Calculated properties

- H:Si(001)-2×1, band of the antisymmetric stretch of H bonded to two Si (one mode per cell) at the reacting site after the step H* + H* → H2(g) (with both atoms from the first of two neighbouring top atoms that aren't dimerised (SiH-H and SiH-H); each site atom also has an outer H), 2.4 nm² cell: DFT (PBEsol) (remark: not checked against measurements; the product may have lower forms; rough, from few k-points) absolute IR intensity A per cell (E ∥ surface, both directions summed) 920 km/mol
- free-standing (010) slab of monoclinic (P21/c) HfO2 with 6 cation layers, at +1.5% biaxial strain, bare: HSE06 on r2SCAN+rVV10 geometries (remark: this method missed its lab check; the k-mesh can miss a band edge) mean bulk-based ionization potential (IP) of the top and bottom surfaces 8.95 eV
- surface reaction CH3CH2CH3_ads → CH3CH2CH2_ads + H_ads on single-crystal Cu(111): harmonic transition-state theory on optB88-vdW//rev-vdW-DF2 (remark: the same calculation in rev-vdW-DF2 missed its lab check on barriers) log10 of the forward rate constant in s⁻¹ at 200 °C -3.4, log10 of the forward rate constant in s⁻¹ at 300 °C -0.8, log10 of the forward rate constant in s⁻¹ at 400 °C 1.1, log10 k_b (s⁻¹ per site, unit coverages) at 300 °C 8.2, base-10 logarithm of the reactive sticking coefficient at 300 °C -12.5
- AlH(CH3)2(ads) → AlH(CH3)(ads) + CH3(ads) on NiAl(110) (Al/Ni termination, Al precoverage 12.8 nm⁻²), 0.94 nm² cell: rev-vdW-DF2 (remark: this method puts whole depositions too far uphill; an adsorbed state may be short-lived; the surface itself rearranges) ΔE of reaction with adsorbates at infinite separation 0.04 eV
- product complex of the gas-phase ligand exchange Rh(Me-amd)(CO)2 + AlH3 → RhH(CO)2 + AlH2(Me-amd), singlet; Me-amd: N,N'-dimethylacetamidinate: ωB97X-D3(BJ) r_Rh–N (bond cleaved in the reaction) 3.63 Å, bond order (Mayer) of the Rh–N bond broken on going from reactants to products 0.00, r_Al–H (bond cleaved in the reaction) 1.88 Å, bond order (Mayer) of the Al–H bond broken on going from reactants to products 0.35, Rh-H bond distance (bond that forms during the reaction) 1.66 Å, Rh–H Mayer BO (bond made in the reaction) 0.55
- Sb in place of one Al atom 2.1 Å below the Al/Co-terminated CoAl(110) surface: r2SCAN+rVV10 on rescaled rev-vdW-DF2 geometries (remark: the same calculation in rev-vdW-DF2 missed its lab check on pure metals; the slab may have a lower magnetic state) formation energy of substitutional Sb at the Al site relative to SbH3(g) − 3/2 H2(g) and Al(s) 0.53 eV, energy change on moving the impurity to this site from an equivalent site 4.1 Å below the surface -0.45 eV
- amorphous In-Ga-Zn oxide (In:Ga:Zn = 2:3:1), Ga atom (bonded to 5 O; 4.00 Å from the defect) at an O vacancy (charge +2; the missing O was bonded to 1 In and 2 Ga; nearest metals Ga at 2.2 Å, In at 2.3 Å, Ga at 2.4 Å, Ga at 3.4 Å and Zn at 3.5 Å): HSE06 on r2SCAN geometries (remark: such values missed their lab check; a learned potential made the glass) ⁷¹Ga QCC (C_Q) 25.2 MHz
- amorphous gallium-zinc oxide (2:1 Ga:Zn), O atom (bonded to 2 Ga and 2 Zn; 2.88 Å from the defect) at an O vacancy holding one H (charge -1; as H on metal; the missing O was bonded to 2 Ga and 1 Zn; nearest metals Ga at 1.4 Å, Zn at 1.5 Å, Ga at 2.1 Å, Zn at 3.1 Å and Ga at 3.3 Å): r2SCAN meta-GGA (remark: such values missed their lab check; a learned potential made the glass; metals trap two of the electrons, and in HSE06 such forms are almost never as stable as charge +1) C_Q(¹⁷O) 3.38 MHz, quadrupolar asymmetry parameter η_Q 0.83
- gas-phase dissociative electron attachment e⁻ + Nb(O)Me3 → Nb(O)Me2 + CH3⁻: r2SCAN-D4//ωB97X-D3(BJ) (remark: not checked against measurements) 0 K thermochemical threshold energy 3.08 eV
- amorphous form of InGaZnO4, In atom (bonded to 6 O; 2.85 Å from the defect) at interstitial H (charge -1; as a hydroxyl; nearest metals Ga at 2.6 Å, Zn at 2.6 Å, Zn at 2.8 Å, In at 2.9 Å and In at 3.1 Å): r2SCAN meta-GGA (remark: not checked against measurements; a learned potential made the glass; metals trap two of the electrons, and in HSE06 such forms are almost never as stable as charge +1; without the cell's charged background, about 0.2 eV higher per unit of positive charge; with the core hole its sign may differ) In 1s binding energy shift in the initial-state approximation, relative to the In mean in the pristine film -0.44 eV, initial-state ΔBE(In 1s) vs. the same atom without the defect 0.03 eV
- 3C-SiC, gadolinium substitutional on silicon (Gd_Si), charge -1, no free-carrier scattering, 1e20 defects/cm³: HSE06 (partly with r2SCAN force constants) + T-matrix and Boltzmann transport (remark: the same calculation in r2SCAN missed its lab check on dopants that give free carriers; the defect's scattering is probably a little low; from a small supercell, whose images affect the defect strongly) κ_lat at 300 K with the defect modeled as a pure force-constant perturbation 247 W/m·K
- gaseous BH3(NMe3), name: trihydrido(trimethylamine)boron: B2GP-PLYP-D3(BJ)//ωB97X-D3(BJ) (remark: not checked against measurements) VIE 10.23 eV, adiabatic ionization potential 8.71 eV
- the gas-phase dissociative ionization e⁻ + SiH(OH) → SiH + OH⁺ + 2 e⁻: r2SCAN-D4//ωB97X-D3(BJ) (remark: not checked against measurements) 0 K thermochemical threshold energy 17.97 eV
- C at the [0001]-tilt Σ7 (21-30) symmetric grain boundary in hcp Ru, interstitial, 1.64 solute atoms per nm²: r2SCAN meta-GGA nearest-neighbor C-Ru distance (shortest) 1.99 Å, carbon solute charge by Bader partitioning -0.79 e, expansion normal to the boundary relative to the clean boundary 0.07 Å
- the gas-phase reaction Ir(acac)3 → Ir(acac)2(CH3) + CH3C(O)CHCO, acac: acetylacetonate: transition-state theory on PBE0-D3(BJ) with Lindemann falloff (remark: the same calculation in ωB97M-V missed its lab check on main-group rates; a bond opens before this saddle, over an unknown barrier) log10 of the upper-bound first-order rate constant (s⁻¹) at 300 °C under 100 Pa of N2 -18.8
- rutile TiO2, (110) film strained 25% of the way to the lattice of RhO2, space group Ima2, the ideal rutile cell's axes a ≤ b, single domain at 0 K and fixed strain: DFT (PBEsol) (remark: the same calculation in r2SCAN+rVV10 missed its lab check; its symmetry isn't settled; undoped rutile TiO2 comes out much too soft) static relative permittivity ε_r (lowest principal value) 263, principal static dielectric constant ε_2 (ε_1 ≤ ε_2 ≤ ε_3) 393, largest principal zero-frequency dielectric constant 5210